Si3N4 on GaN(1-100), N atom (bonded to 3 Si at 1.76 to 1.78 Å; 5.5 Å into the amorphous Si3N4 from the interface) in a stack | HSE06 (remark: one small model of the interface) | IAO partial charge on N in the ground state: -1.12 e
Si3N4 on Si(001), N atom (bonded to 1 F at 1.43 Å and 2 Si at 1.71 to 1.73 Å; bonded to the added F; 0.7 Å into the amorphous Si3N4 from the interface) at an N dangling bond (backed by two Si) with added F (charge 0; at the interface) in a stack | HSE06 (remark: one small model of the interface) | IAO partial charge on N in the ground state: -0.57 e
bilayer of a-Al2O3 on top of a-InGaZnO4, added N atom (bonded to 1 Al at 1.83 Å, 1 Ga at 1.95 Å and 1 In at 2.18 Å; 0.6 Å into the amorphous InGaZnO4 from the interface) at an O vacancy with added N (charge 0; spin moment 1 μB; 0.6 Å into the amorphous InGaZnO4 from the interface) in a stack | HSE06 (remark: one small model of the interface) | IAO partial charge on N in the ground state: -0.70 e
SiO2 on Si3N4 (model 2), N atom (bonded to 3 Si at 1.69 to 1.97 Å; 2.0 Å from the defect's centre; 0.6 Å into the amorphous Si3N4 from the interface) at a Si dangling bond (backed by three N) (charge -1; 2.5 Å into the amorphous Si3N4 from the interface) in a stack | HSE06 (remark: one small model of the interface) | IAO partial charge on N in the ground state: -1.12 e
pseudomorphic Al0.25Ga0.75N on GaN(0001), N atom (bonded to 1 H at 1.00 Å and 3 Ga at 1.95 Å; bonded to the added H; 6.4 Å into the GaN from the interface at the N face (000-1) of GaN) at interstitial H (charge +1; 5.4 Å into the GaN from the interface at the N face (000-1) of GaN) in a stack | HSE06 (remark: one small model of the interface; the alloy is an ordered stand-in) | IAO partial charge on N in the ground state: -0.79 e
SiO2/GaN stack with interfaces on the polar GaN faces, N atom (bonded to 1 H at 1.01 Å and 3 Ga at 1.95 to 1.96 Å; bonded to the added H; 3.5 Å into the GaN from the interface at the N face (000-1) of GaN) at interstitial H (charge +1; 2.5 Å into the GaN from the interface at the N face (000-1) of GaN) in a stack | HSE06 (remark: one small model of the interface) | IAO partial charge on N in the ground state: -0.80 e
bilayer of a-Al2O3 on top of a-In3GaZn2O8, added N atom (bonded to 4 Al at 1.80 to 1.99 Å; 5.3 Å into the amorphous Al2O3 from the interface) at an O vacancy with added N (charge -1; 5.3 Å into the amorphous Al2O3 from the interface) in a stack | HSE06 (remark: one small model of the interface) | IAO partial charge on N in the ground state: -1.16 e
Si3N4 on the polar faces of Al0.25Ga0.75N, N atom (bonded to 3 Si at 1.74 to 1.78 Å; 2.4 Å from the defect's centre; 5.7 Å into the amorphous Si3N4 from the interface at the metal face (0001) of Al0.25Ga0.75N) at interstitial H (charge -1; 4.9 Å into the amorphous Si3N4 from the interface at the metal face (0001) of Al0.25Ga0.75N) in a stack | HSE06 (remark: one small model of the interface) | IAO partial charge on N in the ground state: -1.10 e
bilayer of a-HfO2 on top of a-InGaZn4O7, added N atom (bonded to 2 O at 1.39 to 1.47 Å and 1 Ga at 1.96 Å; 0.5 Å into the amorphous HfO2 from the interface) at an O vacancy with added NH (charge +4; 0.4 Å into the amorphous InGaZn4O7 from the interface) in a stack | HSE06 (remark: one small model of the interface; includes a wider rearrangement of the stack; atoms move off their sites; the passivant doesn't stay bonded at the defect) | IAO partial charge on N in the ground state: -0.16 e
nitrided SiO2 on the (11-20) face of 4H-SiC, N atom (bonded to 3 Si at 1.70 to 1.81 Å; 1.7 Å from the defect's centre; 0.9 Å into the 4H-SiC from the interface) at a Si dangling bond (backed by two C and one N) (charge +1; 0.9 Å into the 4H-SiC from the interface) in a stack | HSE06 (remark: one small model of the interface) | IAO partial charge on N in the ground state: -1.04 e
Si4O5N2-on-silicon system with (001) substrate orientation, N atom (bonded to 4 Si at 1.79 to 2.02 Å; 5.9 Å from the defect's centre; 1.7 Å into the amorphous Si4O5N2 from the interface) at a Si vacancy (charge 0; 1.8 Å into the Si from the interface) in a stack | HSE06 (remark: one small model of the interface; atoms move off their sites) | IAO partial charge on N in the ground state: -1.03 e
(0001) Al0.25Ga0.75N capped with Al2O3, N atom (bonded to 1 Al at 1.87 Å and 3 Ga at 1.94 to 1.97 Å; 3.3 Å from the defect's centre; 6.1 Å into the Al0.25Ga0.75N from the interface at the N face (000-1) of Al0.25Ga0.75N) at an N vacancy (charge 0; spin moment 1 μB; 6.1 Å into the Al0.25Ga0.75N from the interface at the N face (000-1) of Al0.25Ga0.75N) in a stack | HSE06 (remark: one small model of the interface; the glass has partly ordered) | IAO partial charge on N in the ground state: -0.91 e
nitrided SiO2 on (001) silicon, N atom (bonded to 3 Si at 1.72 to 1.80 Å; 0.4 Å into the amorphous SiO2 from the interface) in a stack | HSE06 (remark: one small model of the interface) | IAO partial charge on N in the ground state: -1.09 e
amorphous SiO2 on amorphous InGaZnO4, added N atom (bonded to 1 O at 1.13 Å; 0.4 Å into the amorphous SiO2 from the interface) at an O vacancy with added N (charge +4; spin moment 1 μB; 0.4 Å into the amorphous SiO2 from the interface) in a stack | HSE06 (remark: one small model of the interface; includes a wider rearrangement of the stack; atoms move off their sites; the passivant doesn't stay bonded at the defect) | IAO partial charge on N in the ground state: 0.15 e
Al2O3 on GaN(0001), N atom (bonded to 3 Ga at 1.94 to 1.98 Å and 1 Al at 1.99 Å; 2.4 Å from the defect's centre; 0.7 Å into the GaN from the interface at the N face (000-1) of GaN) at interstitial H (charge -1; 2.2 Å into the GaN from the interface at the N face (000-1) of GaN) in a stack | HSE06 (remark: one small model of the interface; the glass has partly ordered) | IAO partial charge on N in the ground state: -0.89 e
HfO2 on Si(001) with a nitrided SiO2 interfacial layer, N atom (bonded to 2 Si at 1.67 to 1.74 Å and 1 Hf at 2.22 Å; 0.1 Å into the amorphous HfO2 from the SiO2/HfO2 interface nearest the channel's lower face) in a stack | HSE06 (remark: one small model of the interface) | IAO partial charge on N in the ground state: -1.17 e